{"compound": "clean (0001) surface of ruthenium", "system": "reaction [C6H17N2Si]* + Ru(acac)2(CO)2 → [C6H17N2Si]Ru(acac)2(CO)* + CO (Ru(acac)2(CO)2 = bis(acetylacetonato)dicarbonylruthenium) at a full inhibitor layer of bis(dimethylamino)dimethylsilane (bound by SiMe2(NMe2)2 → SiC6H17N2* + ½ H2; 1.9 per nm²), in-plane cell area 1.57 nm², pressure of the gas 10 Pa", "method": "transition-state theory on r²SCAN+rVV10", "remark": "not checked against measurements; from a constrained structure, not a true saddle; with estimated vibrations", "log10(A / s⁻¹) for the reaction from the adsorbed state at 250 °C": 11.4, "decadic logarithm of the rate coefficient in s⁻¹ for reaction out of the adsorbed state at 250 °C": -7.1}
{"compound": "clean (111) surface of copper", "system": "reaction AlEt3 → C6H14Al* + H* (by C-H scission; AlEt3 = triethylaluminium) at a full inhibitor layer of butanethiol (bound by BuSH → C4H9S* + ½ H2; 6.1 per nm²), less one molecule per cell,, in-plane cell area 1.48 nm², pressure of the gas 10 Pa", "method": "transition-state theory on r²SCAN+rVV10", "remark": "not checked against measurements; with estimated vibrations", "log10(A / s⁻¹) for the reaction from the adsorbed state at 250 °C": 12.5}
{"compound": "bare W(110)", "system": "reaction [C4H10Si]H* + Hf(NMe2)4 → [C4H10Si]Hf(NMe2)3* + HNMe2 (Hf(NMe2)4 = tetrakis(dimethylamido)hafnium) at a full inhibitor layer of butylsilane (bound by SiH3(nBu) → SiC4H11* + ½ H2; 4.7 per nm²), 1.48 nm² cell, gas at 10 Pa", "method": "transition-state theory on r²SCAN+rVV10", "remark": "not checked against measurements; from a constrained structure, not a true saddle; with estimated vibrations", "log10(A / s⁻¹) for the reaction from the adsorbed state at 250 °C": 8.5, "decadic logarithm of the rate coefficient in s⁻¹ for reaction out of the adsorbed state at 250 °C": -37.8}
{"compound": "a-HfO₂ with a surface OH coverage of 6.7 per nm²", "system": "reaction Si(nPr)Cl3 → Si(nPr)Cl2* + Cl* (Si(nPr)Cl3 = trichloro(propyl)silane), in-plane cell area 1.19 nm², pressure of the gas 10 Pa", "method": "transition-state theory on r²SCAN+rVV10", "remark": "this method missed its lab check on sticking probabilities; a lower path may exist; includes a rearrangement of the surface; one patch of a glass that a learned potential made; other bonds change too; with estimated vibrations", "log10(A / s⁻¹) for the reaction from the adsorbed state at 250 °C": 12.9, "decadic logarithm of the rate coefficient in s⁻¹ for reaction out of the adsorbed state at 250 °C": 7.8}
{"compound": "clean TiN (100) facet", "system": "reaction Mo(CO)6 → Mo(CO)5* + CO* at a full inhibitor layer of acetic acid (bound by AcOH → C2H3O2* + ½ H2; 5.6 per nm²), in-plane cell area 1.78 nm², pressure of the gas 10 Pa", "method": "transition-state theory on r²SCAN+rVV10", "remark": "not checked against measurements; with estimated vibrations", "log10(A / s⁻¹) for the reaction from the adsorbed state at 250 °C": 10.6, "decadic logarithm of the rate coefficient in s⁻¹ for reaction out of the adsorbed state at 250 °C": -4.6}
{"compound": "α-cristobalite SiO2(101) with 4.9 Si-H per nm²", "system": "reaction Ru(PhEt)(Et-chd) → RuC16H22(H)* (in which its Ru-C bond parts, with what it took from the surface in brackets; Ru(PhEt)(Et-chd) = (1-ethyl-1,4-cyclohexadiene)(ethylbenzene)ruthenium), 1.63 nm² cell, gas at 10 Pa", "method": "transition-state theory on r²SCAN+rVV10", "remark": "this method missed its lab check on sticking probabilities; a lower path may exist; with estimated vibrations", "log10(A / s⁻¹) for the reaction from the adsorbed state at 250 °C": 13.4, "decadic logarithm of the rate coefficient in s⁻¹ for reaction out of the adsorbed state at 250 °C": -1.8}
{"compound": "bare Mo(110)", "system": "reaction MoO2Cl2 → MoO2Cl* + Cl* at a full inhibitor layer of pinacolborane (bound by HBpin → BC6H12O2* + ½ H2; 2.6 per nm²), 1.54 nm² cell, gas at 10 Pa", "method": "transition-state theory on r²SCAN+rVV10", "remark": "not checked against measurements; from a constrained structure, not a true saddle; the adsorbed precursor is ionized, so this holds only at about one per cell; the top may be a constrained point on the way into the layer; with estimated vibrations", "log10(A / s⁻¹) for the reaction from the adsorbed state at 400 °C": 12.2, "decadic logarithm of the rate coefficient in s⁻¹ for reaction out of the adsorbed state at 400 °C": 3.3}